At the r²SCAN+rVV10 level, AlBN2 [Cm] (+1% biaxial strain in the (001) plane) shows an electron band mass of 0.76 m0.